Computed values

r²SCAN predicts that Zr2GeAs3 (P-4m2, #115) has a volume of 19.1 Å³ per atom. r²SCAN gives RaLa2PtO5 (P4/mbm, #127) a formation energy of -2.88 eV per atom. r2SCAN+rVV10 predicts that Ag2(NH3)4SO4 (P-42_1c, #114) has a shear modulus of 10.9 GPa, a Young's modulus of 29.4 GPa, a Poisson ratio of 0.34, a density of 2.89 g/cm³, a hydrostatic bulk modulus of 30.8 GPa and a universal anisotropy index of 0.19. In the lab, Ag2(NH3)4SO4 (P-421c) shows a density of 2.7695 g/cm³ (single crystal, 293 K). r²SCAN gives ScFe4B (P6/mmm) an elastic constant (C11) of 274 GPa, an elastic constant (C12) of 102 GPa, an elastic constant (C13) of 98.3 GPa, an elastic constant (C33) of 321 GPa and an elastic constant (C44) of 88.5 GPa. r²SCAN gives Ba2CuMoO6 (C2/m) a nearest neighbours (Mo–O) of 1.91 Å, a nearest neighbours (Cu–O) of 1.95 Å and a nearest neighbours (Ba–O) of 2.70 Å. r²SCAN gives Au2InSb (Amm2, #38) a permittivity at 633 nm (ε1) of -26 and a permittivity at 633 nm (ε2) of 20. r2SCAN+rVV10 predicts that C8H5F (P2_1/c, #14) has an energy above hull of 350 meV/atom, a cohesive energy of 5.28 eV/atom and a density of 1.38 g/cm³. r2SCAN+U+rVV10 predicts that Rb3Ag2VBr9 (P-3m1, #164) has a formation energy of -1.21 eV per atom.